A Zn_Si center in 4H-SiC (P6₃mc, #186) (4H polytype, charge 0, spin 1, on the hexagonal site of Si, about Cs symmetry, nucleus: C with 3 Si at 1.85 to 1.87 Å and 1 Zn at 2.12 Å, with the most spin) was studied in HSE, where its isotropic ¹³C hyperfine coupling constant equals 21.3 MHz, its axial component b of the carbon-13 hyperfine tensor (A∥ = a + 2b) equals 20.2 MHz, its integrated spin magnetization in the atom's Voronoi volume equals 0.441 electrons, its s-projected spin magnetization within the atom's PAW sphere equals 0.014 electrons and its atomic p spin population ρ_p (PAW sphere) equals 0.237 electrons.